Calculated properties

## rutile SnO2, aluminum replacing tin, charge +1, spin 1, about C1 symmetry, nucleus: Sn with 6 O at 2.06 to 2.11 Å, 3.64 Å from the atom with the most spin, mean of 2 alike
HSE06 results
remark: the isotropic part lacks core polarization
smallest-magnitude ¹¹⁹Sn A-tensor principal component: 12.1 MHz
principal ¹¹⁹Sn hyperfine coupling constant of intermediate magnitude: 12.7 MHz
largest-magnitude principal value of the ¹¹⁹Sn hyperfine tensor: 13.3 MHz